crystal & case & functional & remark & harmonic frequency of the defect's highest localized mode with the host clamped [cm⁻¹] & net Bader charge of that fluorine atom [e] \\
\hline
interstitial F in amorphous InGaZnO4 of low density (5.24 g/cm³) & charge -1, as a fluoride ion, with F bonded to Zn at 2.13 Å, Zn at 2.17 Å, In at 2.28 Å & DFT-r2SCAN & a learned potential made the glass & 320 & -0.81 \\